Calculated properties

Calculations on copper at the lithium position in ferroelectric LN in R3c, rhombohedral with DD-RSH-CAM (remark: a charge may not be stable; a further charge may be stable; this method missed its lab check) yield a lowest stable defect charge state of -1 e.

With HSE06, we obtain for arsenic at the hafnium position in ordered Hf₀.₅Zr₀.₅O₂ in P2₁, monoclinic (an ordered alloy, with the pure elements as reservoirs) (remark: a hybrid suits this metal reservoir poorly; not checked against measurements) a defect formation energy with EF halfway between the VBM and CBM of 8.27 eV, a most stable charge state with the Fermi level at midgap of -1 e, a defect formation energy at the valence band maximum (q = +1) of 6.03 eV and a defect formation energy at the valence band maximum (q = -1) of 11.14 eV.

Calculations on Al(C₂H₅)₃Br(a) → Al(C₂H₅)₃(a) + Br(a) on the Al-terminated (110) face of Al₃Ti with harmonic transition-state theory on RPBE//rev-vdW-DF2 (remark: a reactant or product has no intact minimum) yield a log10 kf(200 °C) in s⁻¹ of 9.4, a log10 kf(300 °C) in s⁻¹ of 10.1 and a log10 kf(400 °C) in s⁻¹ of 10.5.

Calculations on an isolated neutral Y–In atom pair (lowest electronic state found, classical scattering by the repulsive part of the potential, Y striking In at rest, by laboratory energy) with scalar-relativistic r²SCAN (remark: not checked against measurements) yield a nuclear stopping cross section at 177 eV of 459 eV Å², a nuclear stopping cross section at 532 eV of 851 eV Å², a nuclear stopping cross section at 1774 eV of 1590 eV Å² and a nuclear stopping cross section at 5323 eV of 2530 eV Å².

Calculations on gaseous HfF(NMe2)2 (name: bis(dimethylamido)fluorohafnium) with binary-encounter-Bethe (BEB) theory on Hartree-Fock orbitals with an ωB97M-V threshold (remark: not checked against measurements; Hartree-Fock's electronic state may differ from DFT's) yield a total electron-impact ionization cross section at 8 eV of 0.495 Å², a total electron-impact ionization cross section at 10 eV of 1.09 Å², a total electron-impact ionization cross section at 12 eV of 1.99 Å², a total electron-impact ionization cross section at 15 eV of 3.57 Å², a total electron-impact ionization cross section at 20 eV of 7.49 Å² and a total electron-impact ionization cross section at 30 eV of 13.7 Å².

Calculations on an isolated neutral Al–As atom pair (lowest electronic state found, positive if the As end is positive) with scalar-relativistic r²SCAN yield a dipole moment at a separation of 1.1 Å of -0.83 D, a dipole moment at a separation of 1.2 Å of -1.14 D, a dipole moment at a separation of 1.3 Å of -1.53 D, a dipole moment at a separation of 1.4 Å of -1.93 D, a dipole moment at a separation of 1.5 Å of -2.31 D and a dipole moment at a separation of 1.6 Å of -2.63 D.

With LAK on r²SCAN geometries, we obtain for an O atom (neighbours Ga at 1.82 Å (which has 3 O), Zn at 1.94 Å (4 O), Zn at 2.02 Å (4 O); 5.92 Å from the defect) at an O vacancy holding one H (charge 0; as H on metal; the missing O was bonded to 1 Ga and 3 Zn; nearest metals Ga at 1.7 Å, Zn at 2.2 Å, Zn at 2.3 Å, Zn at 2.7 Å and Zn at 3.3 Å) in amorphous oxide of Ga and Zn in the atomic ratio 1:5 (remark: a learned potential made the glass; it may ionize in a larger cell; this form is never the stable one in HSE06) an atomic s spin population ρs in the PAW sphere of 0.006 electrons and a p component of the local spin magnetization in the PAW sphere of 0.091 electrons.

Calculations on a C atom (bonded to 2 H, C and Si) of intact adsorbed Si(nPr)Cl3 on Ru(0001) with a quarter monolayer of atomic oxygen adsorbed at hcp hollows in a (2×2) arrangement (coverage 0.99 per nm²) with PBEsol ΔSCF on r²SCAN+rVV10 geometries (remark: not checked against measurements; at best metastable, as a reacted form is lower) yield a core-level C 1s binding-energy shift (relative to C bonded to 2 H, C and Si in gaseous Si(nPr)Cl3, after adding the adsorbate-free surface's work function) of -0.95 eV.

With LAK with a full core hole on r²SCAN geometries, we obtain for an O atom (neighbours Ga at 1.85 Å (which has 4 O), Zn at 2.04 Å (4 O), In at 2.19 Å (6 O)) in amorphous In-Ga-Zn-O (In:Ga:Zn = 3:1:2) (defect-free, quenched sample 1, 1 eV broadening, energy scale calibrated to ZnO's measured peak) (remark: such values missed their lab check; a learned potential made the glass) an oxygen K-edge XAS onset (0.25 Mb cross-section threshold) of 531.60 eV, an intensity-weighted mean energy of the O K-edge absorption (528–548 eV) of 538.07 eV and an E_peak of the O K-edge absorption (single peak) of 533.9 eV.

With r²SCAN+rVV10, we obtain for the etch step (*N)2(*NH)SiF + HF(g) → (*N)2SiF2 + *NH2 (HF breaking the Si-N back bond (to *NH)) on amorphous Si₃N₄ with NH₂ and NH surface densities of 4.3 and 4.3 nm⁻² (at the Si that starts bonded to F at 1.61, N at 1.70, N at 1.78 and N at 1.82 Å, whose 1.70 Å bond breaks, 1.16 nm² cell) (remark: one patch of a glass that a learned potential made; one site of one small amorphous model; the surface is metastable, as it has a lower form) a highest occupied orbital energy of the initial slab on the absolute vacuum scale of -4.75 eV and an E_LUMO − E_vac of the slab before reaction of -0.89 eV.

Calculations on a Ga atom (bonded to 4 O; 3.98 Å from the defect) at interstitial H (charge -1; as H on metal; nearest metals Ga at 1.6 Å, Ga at 2.1 Å, Ga at 2.9 Å, Zn at 3.1 Å and Zn at 3.2 Å) in amorphous oxide of Ga and Zn in the atomic ratio 2:1 with r2SCAN (remark: not checked against measurements; a learned potential made the glass; usually not the lowest form at this charge; includes a lasting rearrangement of the glass; without the cell's charged background, about 0.2 eV higher per unit of positive charge; with the core hole its sign may differ) yield a Ga 1s binding energy shift without final-state effects, relative to the Ga average in the defect-free film of 0.10 eV and a defect-induced initial-state shift in the Ga 1s binding energy of the same atom of 0.03 eV.

Calculations on the gas-phase dissociative ionization e⁻ + HfI(NMe2)2 → Hf(NMe2)2⁺ + I + 2 e⁻ with ωB97M-V//ωB97X-D3(BJ) (remark: not checked against measurements) yield a thermochemical threshold at 0 K of 9.46 eV.

With RPBE//r²SCAN+rVV10, we obtain for the ligand transfer F* + Al(CH3)3 → CH3* + AlF(CH3)2, which hands CH3 to a top Sr atom (originally bonded to 7 F) on SrF2(111) (1.29 nm² cell) (remark: not checked against measurements) an energy of adsorption before the reaction step (negative if bound) of -0.51 eV.

With scalar-relativistic PBE0, we obtain for an isolated neutral Mg–Ca atom pair (lowest electronic state found, relative to the separate atoms) (remark: not checked against measurements) an E_int at R = 1.5 Å of 13.22 eV, an E_int at R = 1.6 Å of 10.01 eV, an E_int at R = 1.8 Å of 6.229 eV, an E_int at R = 2 Å of 4.188 eV, an E_int at R = 2.2 Å of 2.795 eV and an E_int at R = 2.4 Å of 1.802 eV.

Calculations on coherently strained Nb on Pt(100) with r²SCAN+rVV10 yield a film strain from lattice mismatch, own BCC (100) reference (+ = tensile, − = compressive) of -15.7 % and an in-plane misfit strain with respect to fcc (100) of the same atomic volume (positive in tension) of -5.4 %.

With r²SCAN+rVV10, we obtain for tetragonal (P42/nmc) ZrO2 with Pb on 9.38% of the cation sites and compensating vacancies on 4.69% of the O sites (stress-free, one quasi-random Zr29Pb3O61 cell) (remark: not checked against measurements; the tetragonal cell is distorted, and is tetragonal only on average) a mean electronic dielectric constant of 5.22.